Computed values

Compound & Symmetry & Functional & Formation energy per atom [eV per atom] \\
\hline
orthorhombic LaAl & Cmcm & vdW-DF2 & -0.4 \\
layered Cs$_3$Sb$_2$I$_9$ & - & HSEsol & -1.0 \\